Computed values

ScRh2PtB (P4/mmm, no. 123) by r2SCAN -> volume 14.0 Å³/atom
Li2Tl2STe3 (C2, no. 5), +1% biaxial strain in the (001) plane by PBEsol -> strain energy 0.716 meV atom⁻¹, avg. in-plane stress (+ = tension) 0.376 GPa
CdZn3Se3Te (P3m1, no. 156) by r2SCAN (remark: without LO-TO splitting) -> ω_max(Γ) 228 cm⁻¹
ordered Cs1.5Rb0.5Te (P-4m2, no. 115), +1.5% biaxial strain in the (001) plane by r2SCAN -> lowest optical phonon frequency at Γ (imaginary shown as negative) 36.92 cm⁻¹, mean electronic dielectric constant ε_∞ 3.257, mean long-wavelength refractive index 1.805, n_e − n_o -0.005